Simulation summary

EAM (force field) predicts that Cu3PtAl12 [Im-3m] has a shear modulus (Hill average) of 42.02 GPa, a Young's modulus (Hill average) of 109.3 GPa, a highest zone-centre vibration of the computed cell of 300.3 cm⁻¹, an energy of mixing from CuAl3 and PtAl3 in the Pm-3m structure of 3.138 meV/atom, a Poisson's ratio (Hill average) of 0.301 and a longitudinal speed of sound in a polycrystal of 5.566 km/s.